DFT results

Task: estimate the r²SCAN result for AlNb₆Ru (space group Pm3̄).
Answer: calculated band gap 0.0 eV

Q: What does r²SCAN give for AlS₂Te (space group R3̄m)?
A: The states at the Fermi level per eV per atom of its element (Al 3p) is 0.017, the states at the Fermi level per eV per atom of its element (Te 5s) is 0.006, the states at the Fermi level per eV per atom of its element (Te 5p) is 0.98 and the states at the Fermi level per eV per atom of its element (S 3p) is 0.027.